| Formula | Space group | System | Functional | Remark | Calculated band gap [eV] |
|---|---|---|---|---|---|
| GeNa$_{2}$O$_{3}$ | Cmc2$_{1}$ | - | HSE06@PBE | - | 4.84 |
| GeH$_{2}$Mg$_{2}$O$_{5}$ | Imm2 | +4.5% shear strain between [010] and [001] | PBEsol | doubtful: the cell may not be fully relaxed | 3.67 |